First-principles data

A neutral In antisite on the Ga site (site 3 of 3) in Ba2Ga4In3Sn (space group No. 115) (30-atom simulation cell) was studied in DFT-r2SCAN, where its density of electronic states g(E) within roughly 0.4 eV on either side of the Fermi level equals 0.311 states/eV per atom.
FeB-type SiTi (space group No. 62) was studied in DFT-PBEsol, where its density of electronic states g(E) within roughly 0.4 eV on either side of the Fermi level equals 0.398 states/eV per atom.
P2TiW (space group No. 164) was studied in AM05, where its density of electronic states g(E) within roughly 0.4 eV on either side of the Fermi level equals 0.464 states/eV per atom.
Hf replacing Ta (next to 7 Mo, 4 Ta and 3 W) in Mo3Ta4W2 (space group No. 164) (doped with 25% hafnium) was studied in MS1, where its density of electronic states g(E) within roughly 0.4 eV on either side of the Fermi level equals 0.772 states/eV per atom.
Cu substituting for Ag in Mg3Ag2Ga9 (space group C2/m) (1 in 4) was studied in DFT-r2SCAN, where its density of electronic states g(E) within roughly 0.4 eV on either side of the Fermi level equals 0.262 states/eV per atom.
In replacing Mo (site 2 of 2) in Mo2S8WZr (space group No. 156) (substituted fraction x = 1/8) was studied in r2SCAN+rVV10, where its density of electronic states g(E) within roughly 0.4 eV on either side of the Fermi level equals 0.245 states/eV per atom.
Within DFT-PBEsol, Cd replacing Ni in LaNiO4Sr (space group No. 107) (substituted fraction x = 1/5) is found to have a density of electronic states g(E) within roughly 0.4 eV on either side of the Fermi level of 0.173 states/eV per atom, a spin polarization around the Fermi energy of -10.71 %, a total spin moment per cell of 0.819 Bohr magnetons and a maximum site-projected spin moment of 0.159 Bohr magnetons.
Within DFT-PBEsol, Al replacing Si (site 2 of 2) in Si4Ti5 (space group No. 92) (substituted fraction x = 1/16) is found to have a density of electronic states g(E) within roughly 0.4 eV on either side of the Fermi level of 0.656 states/eV per atom.